| Compound | Space group | System | Theory | Remark | Result |
|---|---|---|---|---|---|
| reaction TaH3Cp2(g) + 2 SiH3CH3(g) → TaSi2(s) + 2 CpH(g) + 2/3 CH3CCH(g) + 31/6 H2(g) | - | - | optB88-vdW//rev-vdW-DF2 | this method missed its lab check, putting depositions too far uphill | electronic energy of reaction 2.43 eV; Gibbs free energy change at 200 °C for gaseous reactants and products each at 1 bar -0.78 eV; Gibbs free energy change at 300 °C for gaseous reactants and products each at 1 bar -1.37 eV; Gibbs free energy change at 400 °C for gaseous reactants and products each at 1 bar -1.97 eV |
| alpha-Al2O3 | R-3c | Hf on Al's site next to N on O's site, charge -1, spin 1/2, about C1 symmetry, nucleus: N with 3 Al at 1.82 to 1.92 Å and 1 Hf at 2.05 Å, part of the defect, 2.05 Å from the atom with the most spin | HSE06 hybrid DFT | - | a<sub>iso</sub>(¹⁴N) -1.03 MHz; ¹⁴N anisotropic hyperfine constant b (A∥ = a + 2b) 0.31 MHz; ¹⁴N NQCC -1.32 MHz; quadrupolar asymmetry parameter η<sub>Q</sub> 0.36; net unpaired spin inside the atomic Voronoi polyhedron 0.000 electrons; atomic s spin population ρ<sub>s</sub> (PAW sphere) -0.001 electrons |
| NH<sub>2</sub> adsorbed on bare tetragonal SrTiO<sub>3</sub>(001) with TiO<sub>2</sub> termination | - | molecular adsorption, coverage 0.83 nm⁻² | r2SCAN+rVV10 | the real surface's reconstruction is left out | adsorbate charge state from Bader charge analysis (net charge, electron gain negative) -0.07 e; vacuum energy level shift on adsorption -0.37 eV; adsorbate spin magnetic moment from Hirshfeld partitioning (absolute value) 0.74 μ_B |
| Si | Fd-3m, cubic | brittle cleavage along a (111) sheet of As solutes occupying Si lattice sites, 7.8 As atoms/nm² (1 per primitive in-plane cell), charge-neutral supercell, cleaved between atomic layers 2.36 Å apart | r2SCAN meta-GGA | the guests' form in the crystal is probably only metastable; on a k-mesh that may miss the band edges | calculated band gap at a rigid opening of 0.25 Å 0.00 eV; calculated band gap at a rigid opening of 0.45 Å 0.00 eV; calculated band gap at a rigid opening of 0.65 Å 0.00 eV; calculated band gap at a rigid opening of 0.9 Å 0.00 eV; calculated band gap at a rigid opening of 1.4 Å 0.00 eV; calculated band gap at a rigid opening of 2.2 Å 0.50 eV |
| monoclinic (P21/c) Hf0.5Zr0.5O2 with Al on 6.25% of the cation sites and H on 3.12% of the anion sites | - | stress-free, one quasi-random Hf15Zr15Al2O62H2 cell | HSE06 on r2SCAN+rVV10 geometries | not checked against measurements | highest occupied energy level vs. that of the polar Pca2_1 polymorph, aligned on the anions 0.18 eV; conduction band edge relative to that of the polar Pca21 phase, with levels aligned at the anions -0.24 eV |
| hydroxylated (-111) face of monoclinic-phase HfO<sub>2</sub> with singly coordinated OH at 2.3 nm⁻² and bridging OH at 2.3 nm⁻² | - | band of the O-H stretch of hydrogen-bonded OH bonded to two Hf (the 3rd highest in wavenumber of 3 such; one mode per cell) at the reacting site after the step O-H* + TiCl4 → O-TiCl3* + HCl, lateral cell size 1.3 nm² | rev-vdW-DF2 | the product may have lower forms | mean length of the bonds involved in the stretch 1.015 Å |
| amorphous mixed oxide of indium, gallium and zinc in the atomic proportions 1:4:1 | - | Ga atom (bonded to 5 O; to 6 O without the defect; 2.48 Å from the defect) at an O vacancy (charge 0; the missing O was bonded to 3 Ga; nearest metals Ga at 1.5 Å, Ga at 1.7 Å, Ga at 2.5 Å, Ga at 3.3 Å and Ga at 3.5 Å) | r2SCAN meta-GGA | such values missed their lab check; a learned potential made the glass | C_Q (e²qQ/h) of ⁷¹Ga 19.5 MHz; η<sub>Q</sub> 0.18 |
| H<sub>3</sub>PO<sub>4</sub> attack in water on the Si-O bond of SiF-O at a corner of the otherwise H-terminated prism Si<sub>6</sub>O<sub>9</sub>, on its inter-triangle edge (cluster model of SiO<sub>2</sub>) | - | associative pathway, 3 additional explicit waters, etchant concentration 1 mol/L | ωB97M-V/SMD//B3LYP-D4 | this method missed its lab check | G(reactant complex) − G(separated reactants) at 25 °C 29.8 kJ mol⁻¹; ΔG<sub>TS1</sub> relative to the sum of the isolated reactants (Si–O bond making, T = 25 °C) 47.1 kJ mol⁻¹; ΔG for forming the first intermediate, an adduct, from the separate reactants at 25 °C 37.5 kJ mol⁻¹; free energy of the second transition state (Si–O bond formation and hydrogen transfer) with respect to the isolated reactants at 25 °C 49.6 kJ mol⁻¹; relative Gibbs energy of the adduct INT2 (25 °C, separated reactants as zero) 44.0 kJ mol⁻¹; Gibbs free energy change for forming the third intermediate (adduct) from the isolated reactants at 25 °C 63.8 kJ mol⁻¹ |